Simulation summary

Crystal; Space group; Case; Functional; Remark; Ionisation energy [eV]; measured
wurtzite gallium(III) arsenide; #186; (11-20) surface plane, thickness t = 8.0 Å; PW91; -; 5.24; GaAs (phase not stated): ionisation energy = 5.47 eV (photothreshold)
In3P2As; #156; (11-20) surface plane, thickness t = 8.4 Å; GGA-PBEsol; -; 5.12; -
low quartz (silicon dioxide); -; (0001) surface plane, thickness t = 16.4 Å; HSE06@PBE; -; 9.74; SiO2 (amorphous): ionisation energy = 9.4 eV
InGa2AlSb4; #156; (11-20) surface plane, thickness t = 6.6 Å; HSE06+D3(BJ); -; 5.33; -
Janus PtSSe; -; ultrathin sheet, 2 monolayers; DFT-LDA; doubtful; 5.87; -
GeSiO4; Pmn21; (100) surface, 7.0 Å film; DFT-LDA; -; 7.20; -
Al3P2As; #44; (010) surface plane, thickness t = 11.8 Å; r²SCAN; -; 5.74; -
SnSi3; #156; (11-20) surface plane, film thickness: 10.1 Å, termination: H; r²SCAN; -; 4.71; -
alpha-stannous oxide; #129; ultrathin sheet, 4 monolayers; vdW-DF-cx; -; 4.09; SnO (P4/nmm): ionisation energy = 4.65 eV (film, p-type, measured in air, photoelectron spectroscopy in air)
YLuSe2F2; #166; (11-20) surface plane, thickness t = 4.0 Å; GGA-PBE; -; 6.29; -
BiSbI6; #146; ultrathin sheet, 2 monolayers; PBEsol+D3; -; 6.25; -
GaAlNP; P3m1; (11-20) surface, 5.3 Å film; HSE; -; 5.97; -